First-principles data

compound; theory; energy of the triplet relative to the broken-symmetry singlet [kJ/mol]
gaseous Co(CO)3(NO); ωB97M(2)//PBE0-D3(BJ); 185.9